First-principles data

With r2SCAN, we obtain for YMg9Ag3 (C2/m) a cell volume per atom of 21 Å3/atom. Calculations on Cu3SiS4 (Pmn21) with r2SCAN yield a heat of formation of -0.5 eV per atom. With r2SCAN, we obtain for Cd2ZnTe2Se (Cmc21) a net magnetic moment μ of 0.0 μ_B/atom. Calculations on the (001) surface of Cs2Zn3S4 (Ibam) with r2SCAN yield a surface energy per unit area of 0.3 J/m². Calculations on Ga₂SiTe (#122) (carriers: electrons) with PBEsol, with HSE06's band energies yield a mobility of electrons along the most favourable axis, calculated with full matrix elements of 290 cm2/V·s, a μe ⊥ c (tetragonal, trigonal or hexagonal) of 290 cm2/V·s, a mobility of electrons along the unique axis c of a uniaxial crystal of 100 cm2/V·s, a μ(m*_DOS/m0)^(3/2) for electrons of 180 cm2/V·s, an electron momentum scattering time of 55 fs and a magnitude of the Seebeck coefficient at an electron concentration of 10¹⁸ cm⁻³ in that model of 450 μV K⁻¹. With perturbation theory (r2SCAN), we obtain for Cd2ZnTe3 (Cc) an ion-clamped dielectric constant passed to AMSET of 7.6. Calculations on HoPt₃ (#221) with linear response in r2SCAN yield an electron-phonon coupling constant of 0.29. Calculations on AgCdAlTe₃ (#9) with r2SCAN yield a computed minimum direct band gap of 1.04 eV. Calculations on TiCuAl₂ (#123) with linear response in r2SCAN yield an electron-phonon coupling constant of 0.192. Calculations on GaVO₄ (#12) with r2SCAN+U yield a ρ of 4.36 g/cc and a ΔE vs. competing phases of 16 meV/atom. With r2SCAN+rVV10, we obtain for Mo3Te4 (R-3) a net magnetic moment μ of 0.0 μ_B/atom. Calculations on Sc₂NiS (#63) with r2SCAN, from the Fermi surface yield an average plasma frequency ωp of 3.29 eV. Calculations on the (100) face of Sr₂RhHfO₆ (#14) with r2SCAN yield an E_vac − EF of 5.1 eV. With r2SCAN, we obtain for spinel MgIn2O4 (Fd-3m) a static dielectric constant of 9. Calculations on Mg₅O₂(AsO₄)₂ (#2) with r2SCAN+U yield an elastic shear modulus of 43.9 GPa and an elastic modulus (E) of 107 GPa. Calculations on rocksalt BaTe with perturbation theory (r2SCAN) yield an ion-clamped dielectric constant passed to AMSET of 5.4. With r2SCAN+rVV10, we obtain for KBaZn₄As₄ (#123) a ρ of 5.40 g/cc, a ΔE vs. competing phases of 29 meV/atom, a crystal binding energy relative to isolated atoms of 2.83 eV per atom and an electronic density of states at the Fermi level N(EF) of 0.34 per eV per atom. Calculations on AgBiOSe (#129) with r2SCAN yield a heat of formation of -0.7 eV per atom. Calculations on GaGeSbO₆ (#102) with Boltzmann equation in the hybrid HSE06 yield a κC/(κP + κC) at 300 K (phonon BTE, HSE06) of 1.75 %, a κL anisotropy (max/min) at 300 K from the HSE06 phonon BTE of 1.27, a LTC in the most thermally resistive direction at 300 K from the phonon Boltzmann equation at the HSE06 level of 24.31 W m-1 K-1, a HSE06 average phonon linewidth-to-frequency ratio at 300 K of 1.0 % and a Tr(κph)/3 at 300 K at the HSE06 level of 26.47 W m-1 K-1. With r2SCAN, we obtain for the (10-10) face of NiAs-type TiSb a surface energy per unit area of 1.1 J/m². Calculations on Mg₃BN₃ (#185) with r2SCAN yield a heat of formation of -1.0 eV per atom. Calculations on Sr4Ni3O9 (P321) with r2SCAN+U with independent particles and r2SCAN+U's gap, where absorption reaches 1 per μm (remark: by direct transitions alone, 0.15 eV above the indirect gap) yield a photon energy at which the absorption coefficient reaches 1 μm⁻¹ of 1.78 eV. With r2SCAN+rVV10, we obtain for K₂Zn₃GeP₄ (#21) a computed minimum direct band gap of 0.41 eV. With the bands' velocities (r2SCAN, with PBEsol's spin-orbit correction), we obtain for Sc₂SbSe (#59) a plasma energy ħω_p (r2SCAN) of 3.29 eV.